{"compound": "ZnO", "system": "C-on-O substitution (C_O), q = +4, C displaced from the lattice site on relaxation, similar to a vacancy–interstitial complex", "method": "hybrid DFT (HSE06)", "remark": "from a small supercell, whose images affect the defect strongly", "closest C···O contact distance among O atoms adjacent to C or to its site before relaxation [Å]": 1.14, "closest C···Zn contact distance among Zn atoms adjacent to C or to its site before relaxation [Å]": 2.16, "C–Zn distance for the 2nd to 3rd nearest Zn atoms among the neighbors of C and of its initial site [Å]": 3.11, "d(C–Zn) for the 4th closest Zn atom among the neighbours of C and of its initial site [Å]": 4.22}
{"compound": "amorphous phase of In-Ga-Zn-O with 2:1:3 cation stoichiometry", "system": "O atom (bonded to 2 In and 2 Zn; 3.88 Å from the defect) at interstitial H (charge +1; as a hydroxyl; nearest metals In at 2.6 Å, Ga at 2.6 Å, In at 2.7 Å, In at 3.1 Å and In at 3.2 Å)", "method": "DFT (r2SCAN)", "remark": "not checked against measurements; a learned potential made the glass; includes a lasting rearrangement of the glass; without the cell's charged background, about 0.2 eV higher per unit of positive charge; with the core hole its sign may differ", "initial-state contribution to the O 1s binding energy shift from the average over O atoms in the defect-free film [eV]": 0.17, "initial-state O 1s core-level binding energy shift relative to the same atom in the defect-free structure [eV]": 0.01}